Simulation summary

When Sn2CGe (space group #160) is calculated with PET-OMat-S (machine-learned potential), the incompressibility is 62 GPa.
We ran GGA-PBEsol on the (001) surface plane of indium (space group #229) (thickness t = 9.3 Å) (remark: doubtful) and found that its average DOS within approximately ±0.2 eV of the Fermi level is 0.471 states/eV per atom.
We ran WC on Na12Au2CuAgO8 (space group #38) (remark: doubtful: it includes the strain energy of another functional's geometry) and found that its formation energy is -1.12 eV per atom.
When a freestanding sheet of 12R-lead iodide (space group #166) (3 monolayers) is calculated with LAK, the electron affinity is 3.51 eV.
We ran HSE06@PBE on zinc-blende GaAs (space group F-43m) and found that its calculated lowest direct bandgap is 1.233 eV. Experimentally, it has a band gap of 1.43 eV (zincblende).
We ran r²SCAN on the (11-20) surface plane of TaSiC2 (space group #160) (thickness t = 8.0 Å) and found that its nearest-neighbor distance averaged over all atoms is 1.902 angstrom, its film thickness (nucleus to nucleus) is 6.537 angstrom and its minimum interatomic distance is 1.800 angstrom.
When Sc2InGaO6 (space group #146) is calculated with MACE-MPA-0 (machine-learned potential), the average volume per atom is 11.8 Å³/atom.
When TiAl5 (space group #189) is calculated with GGA-PBE, the average DOS within approximately ±0.4 eV of the Fermi level is 0.758 states/eV per atom, the spin polarization near the Fermi level is 7.88 %, the largest on-site spin moment is 1.092 μB, the polarization-averaged intraband plasma energy is 4.946 eV, the ħω_p,ab is 4.626 eV and the c-axis unscreened plasma energy is 5.530 eV.